Computed values

According to r2SCAN meta-GGA, spinel Ni₂GeO₄ (biaxially strained by +1.6% in the (001) plane) has a directional harmonic mean hole mass ⟨1/mh*⟩⁻¹ of 1.506 mₑ and a largest atomic spin magnetic moment of 1.656 μB. In experiments on unstrained Ni2GeO4 (cubic, Fd-3m), the ordered moment is 2.2 μB (for Ni, 4.2 K). At the DFT (PBE) level, CuWMoAl (F-43m, #216) shows a lowest zone-centre optic mode frequency (negative when imaginary) of 158.6 1/cm. At the B3PW91 level, CuAu-ordered GaAlAs2 (P-4m2) shows a theoretical E_gap of 2.16 eV. According to SevenNet-0 (machine-learned potential), Fe₃Co₂Pd₂ (R3m, #160) (-1.2% axial strain in the [0001] direction) has an energy difference ΔE with respect to the unstrained lattice of 1.667 meV per atom and an axial stress under uniaxial loading (tensile positive) of -3.352 GPa. According to DFT (PBEsol), Na₂Zn₂CSe (P4mm, #99) (-1.5% axial strain in the [110] direction) has an energy difference ΔE with respect to the unstrained lattice of 1.105 meV per atom and an axial stress under uniaxial loading (tensile positive) of -1.342 GPa. According to DFT-LDA, PbZn4SeTe4 (R3m) has a ΔEf of -0.36 eV per atom. According to r2SCAN meta-GGA, a freestanding sheet of MoSeTe (biaxially strained in plane by -1.2%) (remark: doubtful) has an ionization potential (IP) of 5.69 eV. At the PBE+D3(BJ) level, Zn₂PBr (R3m, #160) shows a length of lattice vector a of 3.985 Å, a unit-cell parameter c of 20.35 Å, a crystal density of 4.302 g cm⁻³, an average nearest-neighbor distance of 2.361 Å, a shortest center-to-vertex distance in the Br coordination polyhedron of 2.638 Å and a maximum distance from Br to its first-shell neighbors of 2.638 Å.